Calculated properties

w-AlN, Si–vacancy complex (SiAl–VN), charge -3, spin 1/2, about Cs symmetry, nucleus: N with 4 Al at 1.80 to 2.17 Å, 2.97 Å from the atom with the most spin; DD-PBE0 on HSE06 geometries; ¹⁴N isotropic hyperfine coupling constant: 6.90 MHz; axial part b of the ¹⁴N hyperfine interaction (A∥ = a_iso + 2b): 1.42 MHz; e²Qq/h (¹⁴N): -0.44 MHz; atomic spin population (Voronoi partitioning): 0.029 electrons
h-BN, N–vacancy complex (NB–VB), at the measured lattice, charge +1, spin 1, about C2v symmetry, nucleus: N with 1 N at 1.36 Å and 2 B at 1.44 to 1.45 Å, 1.36 Å from the atom with the most spin, mean of 2 alike; HSE06; ¹⁴N isotropic hyperfine coupling constant: -1.08 MHz; axial part b of the ¹⁴N hyperfine interaction (A∥ = a_iso + 2b): 2.61 MHz; e²Qq/h (¹⁴N): 3.40 MHz; asymmetry parameter η: 0.05; atomic spin population (Voronoi partitioning): 0.093 electrons; local p-channel spin population (PAW-sphere projection): 0.048 electrons
wurtzite GaN (P63mc), Mn on Ga's site next to Sn on Ga's site, charge +1, spin 2, about C1 symmetry, nucleus: N with 2 Ga at 1.94 to 1.95 Å, 1 Sn at 2.02 Å and 1 Mn at 2.06 Å, 2.06 Å from the atom with the most spin; HSE06; ¹⁴N isotropic hyperfine coupling constant: 5.24 MHz; axial part b of the ¹⁴N hyperfine interaction (A∥ = a_iso + 2b): 0.79 MHz; e²Qq/h (¹⁴N): -1.60 MHz; asymmetry parameter η: 0.81; atomic spin population (Voronoi partitioning): 0.079 electrons; l = 0 projected spin population in the atom's PAW sphere: 0.007 electrons